- Rb3Y3NpTe8 (R-3m): r2SCAN+rVV10 sizes of spin moments (with spin-orbit coupling, Np) 3.11 μB, net spin moment (with spin-orbit coupling) 2.91 μB per formula unit
- Hf2Co2Ir (P4/mbm): r2SCAN field gradient Vzz (Hf) -8.07 ×10²¹ V/m², field gradient's asymmetry (Hf) 0.24, quadrupole coupling size (Hf) 657 MHz, highest NQR line (Hf) 140 MHz, field gradient Vzz (Co) 3.15 ×10²¹ V/m², field gradient's asymmetry (Co) 0.65
- monoclinic Al3Mn4Ta2C3 (C2/c): r2SCAN states at Fermi level with spin-orbit coupling 0.40 per eV per atom, cohesive energy with spin-orbit coupling 5.45 eV/atom
- epsilon-GaTe (P-6m2): r2SCAN + spin-orbit coupling valence spin splitting 0.00 meV, conduction spin splitting 32 meV, conduction spin splitting coefficient α 0.80 eV Å
- CsPaSe3 (Pm-3m): r2SCAN+rVV10 electron effective mass 5.60 m_e
- SrCaZnSi3 (Fmmm): r2SCAN states at the Fermi level per eV per atom of its element (Sr 4d) 0.57, states at the Fermi level per eV per atom of its element (Ca 3d) 0.60, states at the Fermi level per eV per atom of its element (Zn 3d) 0.011, states at the Fermi level per eV per atom of its element (Si 3p) 0.21
- cubic Pd6Y2Si (Fm-3m): r2SCAN colour CIELAB (L*) 76, colour CIELAB (a*) -1, colour CIELAB (b*) -1, colour CIELAB (C*) 2
- tetragonal Cu3Pt4Cr (I4/mmm): r2SCAN elastic constant (C11) 287 GPa, elastic constant (C12) 183 GPa, elastic constant (C13) 179 GPa, elastic constant (C33) 246 GPa, elastic constant (C44) 98.5 GPa, elastic constant (C66) 112 GPa
- LaCuGa (C2/m): r2SCAN (remark: metallic, and in good metals electrons carry most of the heat) electronic thermal conductivity by Wiedemann Franz at 300 K 11 W/(m K), bulk over shear modulus 2.20, longitudinal sound speed 3.67 km/s, transverse sound speed 1.95 km/s, mean sound speed 2.18 km/s, Debye temperature 234 K, minimum lattice thermal conductivity 0.54 W/(m K)
- rhombohedral Ir2Ni15Y2 (R-3m): r2SCAN mean Bader charge (Y) 1.77 e, mean Bader charge (Ni) -0.16 e, mean Bader charge (Ir) -0.59 e
- tetragonal Ag2Pd4Ca (I4/mmm): r2SCAN wavelength (dip in reflectance) 460 nm, reflectance (dip in reflectance) 44 %
- orthorhombic Cs6Po2Se (Immm): r2SCAN shifted to the HSE06 gap + spin-orbit coupling calculated onset above band gap 0.30 eV, onset of direct absorption at 10 per μm 2.78 eV, direct absorption at 589 nm 0.79 per μm, efficiency of an ideal solar cell 0.5 μm thick by direct absorption 17.3 %